transition-state theory on optB88-vdW//r²SCAN+rVV10 predicts that the reaction [C4H12NSi]* + Mo(cht)(CO)3 → [C4H12NSi]Mo(cht)(CO)2* + CO (Mo(cht)(CO)3 = tricarbonyl(cycloheptatriene)molybdenum) at a full inhibitor layer of bis(dimethylamino)dimethylsilane (bound by SiMe2(NMe2)2 + H* → SiC4H12N* + C2H7N; 2.1 per nm²), less one molecule per cell, on amorphous SiO2 with 4.1 OH per nm² (1.45 nm² cell, gas at 10 Pa) (remark: not checked against measurements; a lower path may exist; from a constrained structure, not a true saddle; one patch of a glass that a learned potential made; the constraint may raise the top; the reference layer relaxed to a lower form; the slab has a lower form; with estimated vibrations) has a log10(net TOF / s⁻¹) at 150 °C, without competing reactions of -14.3, a log10(net TOF / s⁻¹) at 250 °C, without competing reactions of -11.9 and a log10(net TOF / s⁻¹) at 350 °C, without competing reactions of -10.2.

transition-state theory on rev-vdW-DF2//r²SCAN+rVV10 gives the reaction [C4H10O3Si]H* + HfCp(NMe2)3 → [C4H10O3Si]Hf(C5H5)(NMe2)2* + HNMe2 (HfCp(NMe2)3 = (cyclopentadienyl)tris(dimethylamido)hafnium) at a full inhibitor layer of butyltrihydroxysilane (bound by Si(nBu)(OH)3 + NH2* → SiC4H11O3* + NH3; 3.4 per nm²) on amorphous Si3N4 surface with 4.3 NH2 nm⁻² and 4.3 NH nm⁻² (1.16 nm² cell, gas at 10 Pa) (remark: not checked against measurements; an unconfirmed saddle; its edge-sharing tetrahedra may be unusually reactive; one patch of a glass that a learned potential made; the separated products may be too high; the slab has a lower form; with estimated vibrations) a log10(net TOF / s⁻¹) at 150 °C, without competing reactions of -10.4, a log10(net TOF / s⁻¹) at 250 °C, without competing reactions of -9.6 and a log10(net TOF / s⁻¹) at 350 °C, without competing reactions of -9.0.